SevenNet-l3i5 (machine-learned potential) gives an Ir atom occupying a Co lattice site in gamma′-TiCo<sub>3</sub> (1 of 24 replaced) a substitution energy of -0.3 eV. GGA-PBEsol predicts that a Hf atom occupying a Zr lattice site in rhombohedral YZrN<sub>2</sub> (space group R-3m) (1 of 7 replaced) has a substitution energy of 0.0 eV. HSE06 gives a Pd atom occupying a Pt lattice site (next to 12 Pt) in cubic MgPt<sub>7</sub> (space group Fm-3m) (1 of 28 replaced) a substitution energy of 0.1 eV. GGA-PBEsol predicts that a Pd atom occupying a Pt lattice site (next to 8 Al and 2 Cu) in tetragonal RhPt<sub>2</sub>CuAl<sub>8</sub> (space group P422) (1 of 4 replaced) has a substitution energy of 0.5 eV. r²SCAN+D3(BJ)-ATM gives a vanadium atom occupying a Si lattice site (site 5 of 5) in 15R-SiC (1 of 35 replaced) (remark: doubtful: the cell isn't fully relaxed) a substitution energy of 2.3 eV. MACE-MPA-0 (machine-learned potential) gives a Ti atom occupying a Hf lattice site (site 1 of 3) in monoclinic Hf<sub>5</sub>C<sub>4</sub>N (space group C2/m) (1 of 15 replaced) a substitution energy of 0.6 eV. r²SCAN+rVV10 predicts that a Rh atom occupying a Te lattice site (3-fold site) in rhombohedral GeAs<sub>2</sub>Te<sub>4</sub> (space group R-3m) (1 of 16 replaced) (remark: doubtful) has a substitution energy of -0.2 eV. OFR2 predicts that a Ge atom occupying a Sb lattice site (site 2 of 2) in monoclinic ordered Ga<sub>0.5</sub>Al<sub>0.5</sub>As<sub>0.75</sub>Sb<sub>0.25</sub> (space group Cm) (1 of 6 replaced) (remark: doubtful: it includes the strain energy of another functional's geometry) has a substitution energy of 0.3 eV.